DFT-r2SCAN run on Si: the Si(001) surface with 1 As, 2 B and 2 H added, structure b813aa finished: energy difference ΔE with respect to the starting configuration = -1.27 eV
PBEsol run on HfO2: the (−111) surface of monoclinic HfO2 with 2 F and 2 H added, and 1 O removed, structure 64a9ac finished: energy difference ΔE with respect to the starting configuration = -2.51 eV
DFT-r2SCAN run on GaN: GaN with 1 C, 1 Mg and 1 H added, and 2 Ga removed, in charge state +1, structure 2b5931 finished: energy difference ΔE with respect to the starting configuration = -2.30 eV
DFT-r2SCAN run on ZrO2: monoclinic ZrO2 with 1 N, 1 Ti and 1 H added, and 1 Zr removed, in charge state −2, structure 2e080a finished: energy difference ΔE with respect to the starting configuration = -3.21 eV